First-principles data

[r²SCAN] Y5ScMg4 (P4/mmm): ΔE_f = -0.07 eV/atom
[r²SCAN] Dy3Fe2Si3 (Cmcm): mean Bader basin volume V_Bader of Dy = 17.1 Å³, mean Bader basin volume V_Bader of Fe = 15.8 Å³, mean Bader basin volume V_Bader of Si = 22.2 Å³
[r²SCAN] CaIrPdSn2 (P4/nmm), 193Ir Mössbauer spectrum: δ_IS (Ir, rel. to Ir metal) = 0.38 mm/s
[r²SCAN] Li7NpSe6 (R3): effective mass of electrons in the (001) plane = 4.0 m_0, effective mass of electrons along the crystallographic c axis = 13 m_0
[r²SCAN+SOC] Ag2BeSiS4 (I-4): r2SCAN-calculated gap including spin-orbit effects = 2.68 eV
[r²SCAN] LaPtIn (P-62m): mean Bader basin volume V_Bader of La = 21.8 Å³, mean Bader basin volume V_Bader of Pt = 27.8 Å³, mean Bader basin volume V_Bader of In = 22.4 Å³
[r²SCAN+SOC] Ra3AsBr3 (Pm-3m): spin-orbit splitting energy Δ_0 of the valence band = 0.008 eV, valence-band spin splitting = 0.00 meV, VB spin-splitting coefficient α = 0.00 eV Å, spin splitting of the conduction band = 0.00 meV, conduction-band spin-splitting coefficient α = 0.00 eV Å
[r²SCAN+U] Mg2Cr2O7 (P-1): mean atomic volume = 11.9 A^3/atom
[r²SCAN] V3AlH3 (Pm-3n): ΔE_f = -0.30 eV/atom
[r²SCAN] Na2FeGeS4 (I-4): mean atomic volume = 23.0 A^3/atom
[r²SCAN] orthorhombic iron tetraboride: plasma frequency = 2.91 eV, rms electron group velocity at E_F = 2.84 ×10⁵ m/s, λ × ρ_0 = 19.3 ×10⁻¹⁶ Ω m², minimum plasma frequency = 2.38 eV, maximum plasma frequency = 3.25 eV, ρλ along the most favorable axis = 16.9 ×10⁻¹⁶ Ω m²
[r²SCAN+rVV10] NaLi2LaBr6 (R3): absolute value of the nuclear quadrupole coupling constant of lanthanum = 18.3 MHz, maximum lanthanum nuclear quadrupole resonance (NQR) frequency = 3.91 MHz
[r²SCAN] Ta4VSi3 (I4/mcm): volume-normalized absorption cross section of a small nanosphere in water (400–700 nm) = 12 μm²/μm³, volume-normalized absorption cross section of a small nanosphere in water (700–1350 nm) = 4.4 μm²/μm³
[r²SCAN] PdPt2Zn3 (P4/mmm): bulk elastic modulus = 185 GPa
[r²SCAN+rVV10] C2H12F6N6Zr (P-1): ΔE_hull = 0.0 meV atom⁻¹, cohesive energy (E_coh) = 4.38 eV/atom, ρ = 2.21 g cm⁻³
[r²SCAN] LaY3S4 (Cmmm): visible light transmittance of a 10 nm film = 74 %, hyperbolic bandwidth = 0.00 eV, average interband ε₂ between 800 and 2500 nm = 3.6